Calculated properties

Within PBEsol, the (010) surface of Ba2In2Bi2P (C2/m) (4.3 Å film) is found to have a work function φ of 3.4 eV.